First-principles data

At the r²SCAN+rVV10 level, a vertical MoTe2/WTeSe heterostructure of monolayers shows a binding energy between the layers of 17.4 meV/Å^2, an interface spacing of 3.70 angstrom and an interface dipole barrier of -0.0574 eV.
According to r²SCAN+rVV10, a vertical BiOCl/SnSe heterostructure of monolayers (remark: unreliable, as it has next to no gap) has a binding energy between the layers of 14.5 meV/Å^2, an interface spacing of 3.33 angstrom and an interface dipole barrier of -0.0527 eV.
According to r²SCAN+rVV10, PtSeS on WSe2 has a binding energy between the layers of 16.4 meV/Å^2, an interface spacing of 3.41 angstrom and an interface dipole barrier of 0.178 eV.
At the r²SCAN+rVV10 level, a vertical CdCl2/ZrNBr heterostructure of monolayers shows a binding energy between the layers of 11.0 meV/Å^2, an interface spacing of 3.41 angstrom and an interface dipole barrier of -0.0138 eV.
According to r²SCAN+rVV10, a vertical GaS/In2Se3-up heterostructure of monolayers has a binding energy between the layers of 12.5 meV/Å^2, an interface spacing of 3.47 angstrom and an interface dipole barrier of -0.123 eV.
At the r²SCAN+rVV10 level, a vertical SrFI/PtSSe heterostructure of monolayers shows a binding energy between the layers of 10.8 meV/Å^2, an interface spacing of 3.72 angstrom and an interface dipole barrier of -0.109 eV.
At the r²SCAN+rVV10 level, a vertical PtTeSe/PdSe2 heterostructure of monolayers shows a binding energy between the layers of 16.6 meV/Å^2, an interface spacing of 3.15 angstrom and an interface dipole barrier of 0.144 eV.
At the r²SCAN+rVV10 level, a vertical CdBr2/Mo0.5W0.5S2 heterostructure of monolayers shows a binding energy between the layers of 13.0 meV/Å^2, an interface spacing of 3.46 angstrom and an interface dipole barrier of -0.0587 eV.
At the r²SCAN+rVV10 level, Sb2Te3 on GaTe shows a binding energy between the layers of 13.2 meV/Å^2, an interface spacing of 3.75 angstrom and an interface dipole barrier of 0.0607 eV.
According to r²SCAN+rVV10, a vertical Mo0.25W0.75Se2/HfSe2 heterostructure of monolayers has a binding energy between the layers of 15.7 meV/Å^2, an interface spacing of 3.49 angstrom and an interface dipole barrier of -0.0808 eV.